First-principles data

Formula  Symmetry  Case  Theory  Remark  Result
amorphous In-Ga oxide (In:Ga = 2:1)  -  In atom (bonded to 5 O; 3.02 Å from the defect) at two interstitial H from a split H2 (charge 0; as one H on metal and a hydroxyl; the metals nearest to either H are In at 1.7 Å, Ga at 2.5 Å, In at 2.7 Å, In at 2.8 Å and In at 3.0 Å)  r²SCAN  such values missed their lab check, which had only other elements; a learned potential made the glass  quadrupole coupling C_Q of ¹¹⁵In 309 MHz; field-gradient asymmetry η 0.18
amorphous In-Zn oxide (In:Zn = 5:1)  -  H atom (of a hydroxyl; nearest O at 0.969 and 2.55 Å; its O has Zn at 2.17 Å (which has 5 O), In at 2.19 Å (5 O), In at 2.34 Å (6 O)) at interstitial H (charge +1; as a hydroxyl; nearest metals Zn at 2.5 Å, In at 2.6 Å, In at 2.6 Å, In at 3.0 Å and Zn at 3.2 Å)  HSE06 on r2SCAN geometries  such values missed their lab check, which had only other elements; a learned potential made the glass  quadrupole coupling C_Q of ²H 0.301 MHz; field-gradient asymmetry η 0.04
corundum (Al2O3)  -  Ir_{Al}, charge +1, spin 1/2, about C3 symmetry, nucleus: O with 4 Al at 1.81 to 1.98 Å, 3.82 Å from the atom with the most spin, mean of 3 alike  HSE  -  principal ¹⁷O hyperfine value (smallest in size) -0.84 MHz; principal ¹⁷O hyperfine value (middle in size) -0.87 MHz; principal ¹⁷O hyperfine value (largest in size) -2.74 MHz; core-polarization part of the isotropic ¹⁷O hyperfine coupling 0.35 MHz
clean Ir(111)  -  Co atom (bonded to N and 3 C) of intact adsorbed Co(CO)3(NO), at a coverage of 0.98/nm²  r2SCAN on r2SCAN+rVV10 geometries  at best metastable, as a reacted form is lower  Bader charge of Co (ground state) 0.63 e; Bader charge of Co (with the core hole, counting its charge) 0.49 e; adsorbate's gain of Bader electrons with the core hole (which overstates the charge transfer) 0.96
α-cristobalite SiO2(101) with a single-silanol density of 4.9 nm⁻²  -  band of the O-H stretch of weakly hydrogen-bonded OH bonded to Si (the higher in wavenumber of 2 such; 2 modes per cell) at the reacting site before the step O-SiMe3* + BCl3 → O-BCl2* + SiMe3Cl (earlier: SiMe3(NMe2) binds at O-H and loses NMe2 as HNMe2), simulation cell of 1.6 nm²  GGA-PBEsol  not checked against measurements  infrared intensity (per cell, field normal to the surface) 0.4 km/mol
single magnesium atom on the (0001) face of zinc  -  -  transition-state theory on PBEsol with r2SCAN+rVV10's prefactor  the same calculation in r2SCAN+rVV10 missed its lab check on barriers; only a scale, as the barrier is under 3 kT  rate per path of hopping in the easiest direction (25 °C) 7.1e+11 s⁻¹; rate per path of hopping in the easiest direction (100 °C) 7.6e+11 s⁻¹; rate per path of hopping in the easiest direction (250 °C) 8.3e+11 s⁻¹; rate per path of hopping in the easiest direction (400 °C) 8.8e+11 s⁻¹
elementary step SiF3CH3* → CH3* + SiF3* over (Ni,Si)-terminated NiSi(010) indexed with b < a < c  -  -  optB88-vdW//rev-vdW-DF2  not checked against measurements  reaction energy (each species adsorbed separately) -0.59 eV
non-crystalline Ga-Zn oxide of metal composition Ga:Zn = 1:1  -  Ga atom (bonded to 4 O; 3.66 Å from the defect) at an O vacancy holding two H (charge +2; as one H on metal and a hydroxyl; the missing O was bonded to 2 Ga and 1 Zn; nearest metals Ga at 1.7 Å, Ga at 1.9 Å, Zn at 2.3 Å, Zn at 2.7 Å and Ga at 3.4 Å)  r²SCAN  not checked against measurements; a learned potential made the glass; without the cell's charged background, about 0.2 eV higher per unit of positive charge; with the core hole its sign may differ  initial-state Ga 1s binding-energy shift (relative to its element's mean in the defect-free film) -0.28 eV; initial-state Ga 1s binding-energy shift (relative to the same atom without the defect) -0.09 eV
N2 on acac-precovered Ru(0001) (2.5 acac/nm²)  -  1.59 nm² cell, acac: acetylacetonate  rev-vdW-DF2  this method missed its lab check on clean surfaces; the clean surface's cell may differ in width  change in adsorption energy from the clean surface (positive if weaker) 0.01 eV
Langmuir–Hinshelwood step H2* + Br* → HBr* + H* on Hf/N-terminated HfN(100)  -  -  optB88-vdW//rev-vdW-DF2  the same calculation in rev-vdW-DF2 missed its lab check; a lower path, on which other bonds change too, may exist; freeing the products takes more than this barrier; the path's real top is probably higher; probably too high; only an estimate, as no saddle converged; a reactant or product has no intact minimum  activation barrier from the separately adsorbed reactants 1.93 eV
wurtzite AlN  P63mc  Ga on Al's site next to Li on Al's site, charge +1, spin 3/2, about Cs symmetry, nucleus: Al with 4 N at 1.87 to 1.89 Å, 1.89 Å from the atom with the most spin, mean of 2 alike  HSE  -  quadrupole coupling eQVzz/h of ²⁷Al 3.99 MHz; field-gradient asymmetry η 0.46; net spin on the atom (in its Voronoi cell) -0.003 electrons; net s spin on the atom (in its PAW sphere) -0.003 electrons; net p spin on the atom (in its PAW sphere) -0.005 electrons; net d spin on the atom (in its PAW sphere) 0.004 electrons
clean Pt(111)  -  Pt atom (in C9H15Pt; bonded to 8 C) of the adsorbed product of the step Pt(MeCp)Me3 → C9H15Pt* + H* (Pt(MeCp)Me3 dissociates at a C-H bond of the ring's methyl), at a coverage of 0.94/nm²  r2SCAN on r2SCAN+rVV10 geometries  the program warned about the relaxation's electronic state; the product may have lower forms  Bader charge of Pt (ground state) 0.47 e
reaction SiH3N(CH3)2* → N(CH3)2* + SiH3* on Ru/Si-terminated CsCl-type RuSi(110) precovered with 6.2 CO per nm²  -  A = 0.97 nm²  optB88-vdW//rev-vdW-DF2  the same calculation in rev-vdW-DF2 missed its lab check on clean surfaces' barriers; the surface itself rearranges; no saddle was found on the path  energy of the proposed path's top relative to the gas-phase reactant -0.79 eV; energy of the proposed path's top less that on the clean surface, both relative to the gas 0.13 eV
ordered Hf0.5Zr0.5O2  Pc, #7  (Ga_{Hf}–Va_{O}) defect complex, polar orthorhombic phase, Hf and Zr in alternate (001) planes, charge 0, spin 1/2, on the O site with 2 Hf and 1 Zr at a mean 2.11 Å, about C1 symmetry, nucleus: O with 1 Ga at 2.06 Å, 2 Zr at 2.14 to 2.28 Å and 1 Hf at 2.21 Å, 2.06 Å from the atom with the most spin  HSE  this charge is never the stable one  principal ¹⁷O hyperfine value (smallest in size) -38.6 MHz; principal ¹⁷O hyperfine value (middle in size) -38.7 MHz; principal ¹⁷O hyperfine value (largest in size) -57.3 MHz; core-polarization part of the isotropic ¹⁷O hyperfine coupling 4.54 MHz
bare monoclinic HfO2(-111)  -  band of the rock of CH3 bonded to Si (mixed with the antisymmetric Si-C stretch of CH3 bonded to Si; the 3rd highest in wavenumber of 3 such; one mode per cell) at the reacting site after the step SiMe2(NMe2)2 → SiMe2(NMe2)* + NMe2*, 1.3 nm² cell  rev-vdW-DF2  such values missed their lab check in r2SCAN+rVV10; the product may have lower forms  harmonic wavenumber 668 cm-1
rhombohedral LiNbO3  R3c, #161  Rh_{Nb}  DD-RSH-CAM  -  emission width at 300 K (electron capture at charge -1) 0.76 eV